Calculated properties

We ran r2SCAN on HSE06 geometries on a C substitutional on O next to a Ca substitutional on Hf in m-hafnium(IV) oxide (charge -1, spin 1/2, on the O site with 3 Hf at a mean 2.08 Å, about C1 symmetry, nucleus: O with 3 Hf at 2.05 to 2.09 Å, 2.76 Å from the atom with the most spin) (remark: in a test radical the isotropic part was over 25% off the all-electron value) and found that its isotropic ¹⁷O hyperfine coupling a is -13.9 MHz and its axial ¹⁷O hyperfine coupling b (A∥ = a + 2b) is -4.93 MHz.
We ran HSE06 on an Y substitutional on Zr next to an interstitial H atom in monoclinic zirconium(IV) oxide (charge +1, spin 1/2, about C1 symmetry, nucleus: O with 2 Zr at 2.08 to 2.13 Å, 1 O at 2.31 Å and 1 Y at 2.47 Å, with the most spin) (remark: a lower, rearranged state exists) and found that its isotropic ¹⁷O hyperfine coupling a is -56.6 MHz, its axial ¹⁷O hyperfine coupling b (A∥ = a + 2b) is -82.5 MHz, its quadrupole coupling eQVzz/h of ¹⁷O is -9.49 MHz, its field-gradient asymmetry η is 0.32, its net spin on the atom (in its Voronoi cell) is 0.531 electrons and its net s spin on the atom (in its PAW sphere) is 0.011 electrons.